Computed values

Si dangling bond (backed by two Si and one O) with added Br near the interface of SiO2 on Si0.75Ge0.25(001) strained to Si, in the Si0.75Ge0.25, 0.8 Å away from interface 2 | HISS (remark: one site in one model; the site was built around H, so may be tight; a lower structure may be missing; not checked against measurements) | detachment energy of bromine as a free atom, with the charge state staying at 0 1.47 eV | Br binding energy E_b (free-atom reference, E_F at the Si0.75Ge0.25 VBM, positive = bound) 1.05 eV | energy released on binding a free Br atom with the Fermi level in the middle of the Si0.75Ge0.25 band gap 1.47 eV | energy cost of removing the bound Br as a free atom with E_F at the conduction band edge of Si0.75Ge0.25 1.47 eV